Calculated properties

compound; space group; theory; result
CsScP₂Se₇; C2, No. 5; r2SCAN+rVV10; "EFG tensor eigenvalue V_zz for Cs 5.64 ×10²¹ V/m²; Cs quadrupolar asymmetry parameter η_Q 0.67; Cs quadrupolar coupling constant C_Q (absolute value) 0.468 MHz; highest Cs NQR frequency 0.095 MHz; EFG tensor eigenvalue V_zz for Sc -1.16 ×10²¹ V/m²; Sc quadrupolar asymmetry parameter η_Q 0.65"
Ca₆PdAu₅; Cmmm, No. 65; DFT (r2SCAN); "interband contribution to ε_2 at 3 eV 5.5; interband contribution to ε_2 at 5 eV 5.9"
Sr₂NiGe₂; C2/m, No. 12; DFT (r2SCAN); "interband contribution to ε_2 at 3 eV 8.8; interband contribution to ε_2 at 5 eV 6.8"
V₆PtGe; Pm3̄, No. 200; DFT (r2SCAN); largest sphere-integrated spin magnetic moment 0.54 μB
WRhPt₄; Pmmm, No. 47; DFT (r2SCAN); calculated E_g (with SOC) 0.00 eV
CsAsP₂Se₇; C2, No. 5; r2SCAN+rVV10; "Cs 5p electron count per atom (filled states) 6.0; occupied Cs 5p band center relative to the valence band maximum -7.92 eV; As 4s electron count per atom (filled states) 2.0; occupied As 4s band center relative to the valence band maximum -9.70 eV; As 4p electron count per atom (filled states) 2.6; P 3p electron count per atom (filled states) 3.0"
LaRuGa; Pnma; DFT (r2SCAN); "interband contribution to ε_2 at 3 eV 16; interband contribution to ε_2 at 5 eV 9.3"
2H delafossite YCuO₂; -; DFT (r2SCAN); "electron effective mass m_n* (density of states) 1.9 m_0; effective density of states for electrons at T = 300 K 6.3e+19 cm^-3; energy difference between the first and second conduction bands 0.48 eV; valence-band hole effective mass 3.5 m_0; density of states effective mass of holes 13 m_0; effective valence band density of states (300 K) 1.1e+21 cm^-3"